[RPBE] V impurity at the Σ9 (114)[11̄0] symmetric tilt grain boundary in body-centered cubic Mo, one solute per 0.84 nm² of boundary area (remark: the same calculation in r2SCAN missed its lab check): E_seg,min (from a bulk Mo substitutional site, negative if bound) = -0.06 eV
[r²SCAN] Sc segregant at the N-terminated Mo(110)/TiN(111) coincidence interface, 1 solute per 0.98 nm², 14:13 surface unit cell match, twist angle 0.8°, TiN strain 0.2% and -2.7% (remark: not checked against measurements; an idealized interface, with no sites tried inside the TiN): E_seg,min (from a bulk Mo substitutional site, negative if bound) = -2.01 eV